Calculations on MgFeSiO4 [Imma] (element: Fe) with r2SCAN, contact part yield a contact contribution to the magnetic hyperfine field at the Fe site of 28.0 T.
Calculations on VFe3Li4O8 [R-3m, no. 166] (element: Fe) with r2SCAN, contact part yield a contact contribution to the magnetic hyperfine field at the Fe site of 25.2 T.
With r2SCAN, contact part, we obtain for rhombohedral LaFeO3 [R-3c] (element: Fe) a contact contribution to the magnetic hyperfine field at the Fe site of 32.9 T.